Task: estimate the an optimally tuned hybrid (PBE-based, with a spin-orbit correction) result for SrAl(BO3)F2 (P-62c, #190).
Answer: calculated lowest direct band gap minus fundamental band gap from the optimally tuned hybrid 0.03 eV